First-principles data

Calculations on YLuC₃N₆ in Cm, no. 8 (on the lattice of YScC3N6) with HSE06+BSE yield a reflectance at 589 nm of 14.41 % and a refractive index at 589 nm of 2.224. With r²SCAN, we obtain for Pb₃ZrTi₂O₉ in Cm, no. 8 a hole mass (harmonic mean over directions) of 0.576 m_e. Calculations on Mo12Al3Ir in Fm-3 with r²SCAN yield a density of states within about 0.4 eV of the Fermi level of 0.681 states/eV per atom. Calculations on CrAu5 in C2/m (+1% uniaxial strain along [001]) with PET-OMat-S (machine-learned potential) yield an energy relative to the unstrained cell of 0.367 meV/atom and a uniaxial stress, positive in tension of 0.689 GPa. With OFR2, we obtain for CaAu₅Ge₂ in Immm, no. 71 a density of states within about 0.2 eV of the Fermi level of 0.318 states/eV per atom. Calculations on CuPt₄Ni₃ in I4/mmm, no. 139 with AM05 yield a density of states within about 0.2 eV of the Fermi level of 1.387 states/eV per atom, a spin polarisation near the Fermi level of -33.34 % and a largest spin moment on one atom of 0.731 μB. With GGA-PBEsol, we obtain for K₂ZrF₆ in P6̄2m, no. 189 a formation energy of -3.4 eV/atom. Calculations on LiNi₂ in Imma, no. 74 with r²SCAN yield a density of states within about 0.4 eV of the Fermi level of 0.728 states/eV per atom, a spin polarisation near the Fermi level of -62.77 % and a largest spin moment on one atom of 0.632 μB. With r²SCAN, we obtain for Mg₂MnN₃ in P1̄, no. 2 (-1% uniaxial strain along [001]) a magnetic moment of 0.0 μB/atom. Calculations on Ga₂AlAs₂Bi in P3m1, no. 156 with GAM yield a formation energy of 0.1 eV/atom. Calculations on MgTe in F-43m (-4.5% uniaxial strain along [111]) with HSE06+BSE yield a median energy of the optical transitions of 4.493 eV. With HSE, we obtain for Zr₅Zn₄Al in P4/mmm, no. 123 (remark: doubtful: it relaxed to a cell whose proportions differ from the given one's by over 8%) a volume of 19 Å³/atom. Calculations on Cu4Sn in R-3m with r²SCAN (remark: without LO-TO splitting) yield a highest zone-center phonon of 236 cm-1. Calculations on Sr₂CdF₆ in Cmce, no. 64 with evGW0@r2SCAN yield a computed smallest direct gap of 8.372 eV. With GGA-PBEsol, we obtain for Ga₄Sb₃PS₄ in Cm, no. 8 a formation energy of -0.4 eV/atom. With MS-PBEl, we obtain for Pb₂W₂N₅ in C2/m, no. 12 a density of states within about 0.2 eV of the Fermi level of 0.357 states/eV per atom. With GGA-PBEsol, we obtain for Nb₂Pt in I4/mcm, no. 140 (remark: without LO-TO splitting) a highest zone-center phonon of 269 cm-1. With MACE-MPA-0 (machine-learned potential), we obtain for MgTiN₂ in I4̄2d, no. 122 (remark: without LO-TO splitting) a highest zone-center phonon of 742 cm-1. Calculations on ScTa₅ in Cm, no. 8 (at 1 GPa) with HSE yield a density of states within about 0.2 eV of the Fermi level of 0.689 states/eV per atom. Calculations on C₁₄H₁₀N₄ in P1̄, no. 2 with rVV10 yield a formation energy of 0.0 eV/atom. Calculations on RbLi₂BrCl₂ in Immm, no. 71 (-0.8% uniaxial strain along [010]) with r2SCAN+rVV10 yield a volume of 24 Å³/atom. Calculations on Ta₉Ir in C2/m, no. 12 (-1% uniaxial strain along [010]) with SevenNet-l3i5 (machine-learned potential) yield a volume of 18 Å³/atom. Calculations on B₂Al₅As₄Bi₃ in R3m, no. 160 (at 4 GPa) with SCAN+rVV10 yield a density of states within about 0.4 eV of the Fermi level of 0.133 states/eV per atom. With HSEsol, we obtain for Mn₃Ir₂PdNi₆ in Pmm2, no. 25 a magnetic moment of 1.3 μB/atom. With GGA-PBEsol, we obtain for Y₂Mn₃CoPb₄ in P4̄m2, no. 115 (remark: not the ground state; doubtful: two programs disagree under PBEsol) a volume of 21 Å³/atom. With MACE-MPA-0 (machine-learned potential), we obtain for MnCuGa₂ in P4/mmm, no. 123 a volume of 14 Å³/atom. With RPA@r2SCAN, we obtain for TaNb4Mo5 in P4/mmm a formation energy of -0.1 eV/atom. With PET-OMat-S (machine-learned potential), we obtain for HfNbGaC in P-6m2 (remark: without LO-TO splitting) a highest zone-center phonon of 633 cm-1. With PET-OMat-S (machine-learned potential), we obtain for Cs₂TlBr₃ in Immm, no. 71 a shear modulus (Hill average) of 5.61 GPa, a Young's modulus (Hill average) of 14.50 GPa, a Poisson's ratio (Hill average) of 0.292, a longitudinal speed of sound in a polycrystal of 2.123 km/s, a transverse speed of sound in a polycrystal of 1.151 km/s and an elastic Debye temperature of 106.4 K. Calculations on Sn₄Si₃ in R3m, no. 160 (+2% biaxial strain in the (0001) plane, other dimensions held) with GGA-PBEsol yield a density of states within about 0.4 eV of the Fermi level of 0.116 states/eV per atom, an energy relative to the unstrained cell of 8.504 meV/atom and a mean in-plane stress, positive in tension of 2.340 GPa. With HSE06+D3(BJ), we obtain for Sc₅SbS₄Te₅ in P3m1, no. 156 a computed smallest direct gap of 0.967 eV. Calculations on LiBaAgHfS₄ in P4̄2c, no. 112 with PBEsol0 yield a computed band gap of 3.4 eV.